First-principles data

Formula; Space group; System; Theory; Remark; Result
amorphous oxide of Ga and Zn in the atomic ratio 1:2; -; "O atom (bonded to 1 Ga and 3 Zn; 3.94 Å from the defect) at an O vacancy holding two H (charge +2; as one H on metal and a hydroxyl; the missing O was bonded to 1 Ga and 3 Zn; nearest metals Ga at 1.7 Å, Zn at 2.3 Å, Zn at 2.8 Å, Zn at 3.0 Å and Zn at 3.4 Å)"; r2SCAN; "not checked against measurements; a learned potential made the glass; without the cell's charged background, about 0.2 eV higher per unit of positive charge; with the core hole its sign may differ"; "initial-state O 1s core-level binding energy shift relative to the O average in the defect-free film -0.02 eV; initial-state contribution to the O 1s binding energy shift, referenced to the same atom with no defect present 0.02 eV"
amorphous ZrSiO4; -; one Ne atom, at one cell's lowest site, centred 2.52 Å from the nearest atom of the undisturbed glass, closest contact Ne to O 2.59 Å; rev-vdW-DF2 on r2SCAN+rVV10 geometries; "not checked against measurements; a learned potential made the glass"; solution energy (relative to the free gas, negative if bound) 0.11 eV
ordered inverse spinel Zn2SnO4; No. 91; point defect Ta(Zn), Wyckoff 4a site, 6-fold coordinated by O, mean neighbour distance 2.13 Å; DD-RSH-CAM; a lower state may be missing; emission bandwidth at 300 K for hole capture by a center of charge +2 0.70 eV
Hf1 O4 Zr1; No. 7; (Mg(Hf) + H(i)) complex, net magnetization 0 μB (q = +1), 1 μB (q = 0); HSE06; "one charge is never the lowest (negative U); one vibration describes it poorly; the host also self-traps holes; such barriers missed their lab check, and real ones can be far lower"; ΔEb for hole capture, q = 0 (classical, from potential energy curves along the configuration coordinate) 0.47 eV
Au; No. 225; point defect Na(Au); r2SCAN; -; "q_Bader(Na) 0.80 e; local magnetic moment on Na 0 Bohr magnetons; trace of the relaxation volume tensor 0.9 Å3; shortest Na-Au interatomic distance 2.92 Å"
cubic BAs; No. 216; point defect Ar(i), chemical potentials referenced to the elemental phases; rev-vdW-DF2 with HSE06 band edges; "a lower state may be missing; not converged with the cell's size; not checked against measurements"; "defect formation energy at mid-gap 10.62 eV; energetically most favorable charge state, Fermi level halfway between VBM and CBM 0.00 e"
oxygen vacancy in amorphous In–W–Zn–O (In:W:Zn = 3:1:2); -; O coordination 2 In + 1 Zn, mean of 3 sites, Fermi level at EC, versus ½O2; HSE06; "a learned potential made the glass; not checked against measurements; single trapped electrons weren't searched, and may be lower in hybrids"; defect formation energy E^f[X^q] for q = +2 3.87 eV
P vacancy near the Al2O3/In-terminated InP(001) interface; -; InP side of interface 1 (upper cation-terminated (001) face, against Al2O3), 8.0 Å deep, coordinated by 4 In; HSE06; "one site in one model; a metastable level; this method missed its lab check; includes rebonding"; "vertical charge transition level above the InP VBM (charge 0 → -1) 1.57 eV; energy gained by relaxing the defect in charge state -1 from the geometry of charge state 0 0.59 eV; vertical charge transition level above the InP VBM (charge -1 → 0) 0.52 eV; energy gained by relaxing the defect in charge state 0 from the geometry of charge state -1 0.47 eV; mass-weighted distortion ΔQ (0/-1) 13.1 amu^½ Å"
monoclinic HfO2(-111) hydroxylated to 2.3 bridged and 2.3 terminal OH groups/nm²; -; "C atom (bonded to O and Ru; one of 2 alike) of intact adsorbed RuCpEt(CO)2, surface coverage 0.76 nm⁻²"; r2SCAN on r2SCAN+rVV10 geometries; -; "Bader effective charge of carbon in the ground state 0.97 e; QTAIM charge of C in the presence of the core hole, including the hole's charge 0.37 e; ΔN_Bader of the adsorbate (core-hole state minus ground state, overestimates charge transfer) 0.10; spread of the C 1s initial-state shifts across like atoms (highest minus lowest) 0.28 eV"
rutile TiO2; No. 136; point defect Ta(Ti), net magnetization 0 μB (q = +1), 1 μB (q = 0); DD-r2SCAN; "depends on the cell's size; such values missed their lab check"; "Franck–Condon shift dFC in charge state +1, from the geometry of charge state 0 0.79 eV; dimensionless Huang–Rhys coupling constant S for the defect relaxing in charge state +1 from its charge 0 geometry 15; effective phonon energy at charge +1, +1/0 configuration coordinate 45 meV; Franck–Condon shift dFC in charge state 0, from the geometry of charge state +1 0.42 eV; dimensionless Huang–Rhys coupling constant S for the defect relaxing in charge state 0 from its charge +1 geometry 7.0; effective phonon energy at charge 0, +1/0 configuration coordinate 37 meV"
fifth transition state in the aqueous cleavage of the Si-N bond of Si(NH2)2(OH)-NHSiH3 (a cluster model of silicon nitride) by OH⁻; -; "6 further explicit waters, etchant at 1 mol/L, associative path; at this point: Si-N breaks and H transfer"; B3LYP-D4/C-PCM; -; "Si–N(leaving group) distance 2.434 Å; magnitude of the imaginary wavenumber 161 cm⁻¹"
Ge4Se3S; P-1; Sb on Se's site, an ordered alloy, on the 2i site with 3 Ge neighbours at a mean 2.57 Å, with the pure elements as reservoirs; HSE06; not checked against measurements; "defect formation energy at mid-gap 1.34 eV; energetically most favorable charge state, Fermi level halfway between VBM and CBM -1 e; energy of formation for net charge 0 with the electron chemical potential at the VBM 1.71 eV; energy of formation for net charge -1 with the electron chemical potential at the VBM 2.08 eV"
clean Ru(0001) surface after uptake of 4.0 I atoms/nm²; -; 0.76 nm² surface cell; r2SCAN+rVV10; from a provisional projection; "mean ICOHP of the intact Ru–Ru back bonds before modification, for surface Ru bonded to 1 I of the added atoms -1.57 eV; average back-bond ICOHP to Ru after surface modification (unbroken bonds, surface Ru with 1 added I) -1.52 eV"
Al3 Os2; No. 139; freestanding (101) thin film (t = 1.88 nm), 31-layer slab, Al-terminated on both sides, outermost Al–Al interlayer spacing 0.59 Å before relaxation, transport along [010] at 300 K; PBEsol on rescaled r2SCAN geometries; "not checked against measurements; functionals differ widely on its moments"; "G_ball/W (ΔEF = -0.2 eV) 13.6 G₀/nm; G_ball/W (ΔEF = -0.1 eV) 13.5 G₀/nm; G_ball/W (ΔEF = +0.1 eV) 11.2 G₀/nm; G_ball/W (ΔEF = +0.2 eV) 9.67 G₀/nm"
α-quartz SiO2; No. 154; (Al(Si) + F(i)) complex, lowest-energy structure taken separately for each charge; HSEsol; "the pair may not be bound; not checked against measurements"; "lowest eigenvalue of the elastic dipole tensor in charge state -2, with the Fermi level at the VBM (positive for lattice expansion) 4.9 eV; intermediate principal value of the elastic dipole tensor (positive = expansive) for charge state -2, Fermi level at the VBM 6.8 eV; most positive principal value of the elastic dipole tensor for charge state -2, Fermi level pinned at the VBM (positive for an expansive defect) 11.6 eV"
reaction Ir(C2H4)2(acac)(g) + 43/2 O3(g) → Ir(s) + 7 CO2(g) + 2 CO(g) + 43/2 O2(g) + 15/2 H2O(g); -; acac: acetylacetonate; CCSD(T) with measured sublimation enthalpies; -; heat of reaction at 298 K (ΔH) -80.45 eV
non-crystalline In–Ga–Zn oxide with [In]:[Ga]:[Zn] = 5:1:6; -; "O atom (neighbours Zn at 1.90 Å (which has 3 O), Zn at 1.91 Å (3 O), Zn at 1.98 Å (5 O), In at 2.23 Å (5 O); 3.08 Å from the defect) at an O vacancy (charge +2; the missing O was bonded to 4 Zn; nearest metals Zn at 2.5 Å, Zn at 2.6 Å, Zn at 2.6 Å, Zn at 2.9 Å and Zn at 3.0 Å), broadened by 1 eV, energy scale aligned to the experimental peak of ZnO"; r2SCAN with a full core hole; "not checked against measurements; a learned potential made the glass"; "O K-edge σ_abs at peak 1 of 4 0.94 Mb; cross section at the 2nd of 4 maxima in the O K-edge NEXAFS 0.89 Mb; O K-edge XAS peak height (absolute cross section, 3rd of 4 peaks) 0.71 Mb; O K-edge XAS peak cross-section (peak 4 of 4) 0.52 Mb"
MoBr4 adsorbed on Si-terminated tetragonal MoSi2(112) precovered with 7.3 H per nm²; -; 1.24 nm² cell; r2SCAN+rVV10//rev-vdW-DF2; "the same calculation in rev-vdW-DF2 missed its lab check on clean surfaces; the surface itself rearranges; the layer rearranges into a higher form than its reference, and a lower one may exist"; adsorbate binding energy (negative = attractive) -1.85 eV
otherwise H-covered 3C-SiC(001)-2×1; -; reaction H(g) + CH3* → CH2* + H2(g) (abstraction by a radical) at a surface Si atom, H* on an Si next to the site, 1.52 nm² cell; RPBE//r2SCAN+rVV10; "r2SCAN+rVV10 missed its lab check on barriers; a lower path may exist"; "apparent activation energy (TS relative to the separated reactants) 0.26 eV; reverse barrier height with respect to the products in their adsorbed state 0.63 eV"
ZrN; Fm-3m; Ge on N's site, rich limits set by the pure elements or spontaneous vacancies, ignoring other compounds; RPBE on r2SCAN geometries; not checked against measurements; "Ge impurity formation energy in the Zr-rich limit, referenced to bulk Ge 2.71 eV; Ge impurity formation energy in the N-rich limit, referenced to bulk Ge 4.68 eV"
Rh(111) (clean); -; band of the symmetric C-H stretch of CH3 bonded to three Rh (one mode per cell) at the reacting site after the step InMe3 → InMe2* + Me*, cell area 1.0 nm²; rev-vdW-DF2; "not checked against measurements; the product may have lower forms"; IR band intensity per simulation cell (electric field along the surface normal) 0.0 km/mol
HfO2-on-SiO2 dielectric stack on the (001) surface of silicon; -; "O atom (bonded to 3 Hf at 2.04 to 2.18 Å; 2.2 Å from the defect's centre; 2.9 Å into the amorphous HfO2 from the SiO2/HfO2 interface nearest the channel's upper face) at an O vacancy (charge +2; 1.1 Å into the amorphous HfO2 from the SiO2/HfO2 interface nearest the channel's upper face) in a stack"; HSE06; "one small model of the interface; includes a wider rearrangement of the stack"; oxygen partial atomic charge (IAO scheme, ground state) -0.77 e
silylation Ta((CH3)3CN)(N(CH3)2)3 + SiH2Cl2 → Ta((CH3)3CN)(N(CH3)2)2(SiHCl2) + HN(CH3)2 in the gas phase; -; -; transition-state theory with Eckart tunneling on r2SCAN-D4//ωB97X-D3(BJ); not checked against measurements; "log10(k∞/cm³ molecule⁻¹ s⁻¹) at 100 °C -26.3; log10(k∞/cm³ molecule⁻¹ s⁻¹) at 200 °C -24.0; log10(k∞/cm³ molecule⁻¹ s⁻¹) at 300 °C -22.5; log10(k∞/cm³ molecule⁻¹ s⁻¹) at 400 °C -21.4"
CCCHC(C)O adsorbed on Al/Cu-terminated η2-CuAl(001) (axes b < c < a); -; -; optB88-vdW//rev-vdW-DF2; "the same calculation in rev-vdW-DF2 missed its lab check; the surface itself rearranges"; formation energy referenced to gas-phase CH4, H2O and H2 6.88 eV
monoclinic (P21/c) ZrO2; -; clamped to the polar phase's (011) plane at 0% biaxial strain, in its own lowest orientation; LDA; not checked against measurements; calculated energy band gap 3.89 eV
clean α-Al2O3(0001) surface; -; "C atom (in CO; bonded to O, and to Al of the surface) of the adsorbed product of the step CCTBA → CO* + C11H10Co2O5* (CCTBA dissociates at its Co-C bond), surface coverage 0.73 nm⁻²"; r2SCAN ΔSCF on r2SCAN+rVV10 geometries; "not checked against measurements; the product may have lower forms; functionals disagree widely"; initial-state part of the C 1s shift (relative to C bonded to O and Co in gaseous CCTBA, a mean over 6 such atoms) 1.02 eV
the aqueous cleavage of the Ge-Ge bond of GeH(GeH3)2-GeH3 (a cluster model of germanium) by F⁻ with NH4⁺; -; 3 further explicit waters, etchant at 1 mol/L, its parts already together, direct path with no adduct; PBE0-D3(BJ)/SMD//B3LYP-D4; this method missed its lab check; "ΔGRC relative to isolated reactants (T = 25 °C) 22.6 kJ mol⁻¹; G_rel of the intermediate after bond scission and attachment of a new group to the center (25 °C, reference: separated reactants) 158.6 kJ mol⁻¹; free energy of the second transition state (Ge–O bond formation and hydrogen transfer) with respect to the isolated reactants at 25 °C 163.3 kJ mol⁻¹; ΔG(separated reactants → product complex) at 25 °C 89.7 kJ mol⁻¹"
H-covered Si(110) surface, apart from the reacting sites; -; reaction SiH3CH3(g) → SiH3* + CH3* (dissociative adsorption) at two top atoms that face each other across a trough (bare Si and bare Si), 1.25 nm² surface cell; HSE06-D3(BJ)//r2SCAN+rVV10; r2SCAN+rVV10 missed its lab check on barriers; "activation barrier relative to the adsorbed state 0.55 eV; apparent activation energy (TS relative to the separated reactants) 0.20 eV; activation energy for the back reaction 2.59 eV; overall kinetic barrier (largest cumulative energy climb between any state and a later one) 0.55 eV"
a-InGaZnO4; -; "11 O atoms (those within 4 Å of the defect) at interstitial H (charge -1; as H on metal; nearest metals In at 1.8 Å, In at 2.2 Å, Zn at 2.4 Å, Ga at 3.1 Å and Ga at 3.3 Å)"; r2SCAN; "not checked against measurements; a learned potential made the glass; usually not the lowest form at this charge; includes a lasting rearrangement of the glass; without the cell's charged background, about 0.2 eV higher per unit of positive charge"; mean initial-state O 1s core-level shift (CLS) in binding energy vs. the same atoms without the defect -0.14 eV
the reaction ScCp2Cl* → Sc(cyclo[CCHCHCHCH])CpCl* + H* on Al/Sc-terminated Al3Sc(111) precovered with 2.5 (Cp) per nm²; -; 2.03 nm² cell; RPBE//rev-vdW-DF2; "the surface itself rearranges; any barrier to entering the layer is left out"; transition-state energy relative to the gas-phase reactant 2.19 eV
Al3 Ti1; No. 139; freestanding nanowire (growth direction [110], diameter 0.86 nm), D0₂₂ structure, 20 atoms per repeat, Al15Ti5; PBEsol on rescaled r2SCAN geometries; this method missed its lab check on elements' work functions; work function 4.02 eV
the gas-phase oxidative addition RhCl(CO)2 + H2S → RhH(SH)Cl(CO)2; -; -; transition-state theory with Eckart tunneling on r2SCAN-D4//ωB97X-D3(BJ); "the same calculation in ωB97M-V missed its lab check on rates; overstated, as the saddle lies below the reactants; may be far slower at low pressure"; "log10(k∞/cm³ molecule⁻¹ s⁻¹) at 100 °C -9.4; log10(k∞/cm³ molecule⁻¹ s⁻¹) at 200 °C -9.4; log10(k∞/cm³ molecule⁻¹ s⁻¹) at 300 °C -9.7; log10(k∞/cm³ molecule⁻¹ s⁻¹) at 400 °C -10.2"